Computed values

Compound; Space group; System; Theory; Remark; Result
YSc2Ga2N5; Imm2; +1.6% strain along the [001] axis, no transverse cell relaxation; r²SCAN; -; "mean distance to the nearest neighbour 2.182 Å; shortest distance from Y to its first shell of neighbours 2.294 Å; longest distance from Y to its first shell of neighbours 2.439 Å"
Au2BiAsO8; C2; +3% uniaxial strain along [100], other dimensions held; GGA-PBE; -; "hole mass (harmonic mean over directions) 4.118 m_e; energy relative to the unstrained cell 2.858 meV/atom; uniaxial stress, positive in tension 2.111 GPa"
MnFeIn4O8; F-43m; (001) plane strained biaxially by +2%; GGA-PBEsol; "not the ground state; doubtful"; "density of states within about 0.4 eV of the Fermi level 0.233 states/eV per atom; spin polarisation near the Fermi level -90.03 %"
Zn2TiGeO6; R3; -; GGA-PBE; -; formation energy -1.95 eV/atom